First-principles data

At the HSE06 on r2SCAN geometries level, a Ga atom (bonded to 4 O; 3.73 Å from the defect) at an O vacancy holding one H (charge -1; as H on metal; the missing O was bonded to 2 In, 1 Ga and 1 Zn; nearest metals Zn at 1.6 Å, Ga at 2.2 Å, In at 2.4 Å, Ga at 3.1 Å and In at 3.3 Å) in InGaZnO4 in the amorphous state (remark: such values missed their lab check; a learned potential made the glass; metals trap two of the electrons, and in HSE06 such forms are almost never as stable as charge +1) shows a quadrupole interaction constant C_Q of the ⁷¹Ga nucleus of 22.0 MHz. At the r²SCAN level, a Ga atom (bonded to 6 O at 1.93 to 2.24 Å) in amorphous Ga2O3 (defect-free, quenched sample 2) (remark: such values missed their lab check; a learned potential made the glass) shows a quadrupole interaction constant C_Q of the ⁷¹Ga nucleus of -10.2 MHz and a quadrupole asymmetry parameter η of 0.70.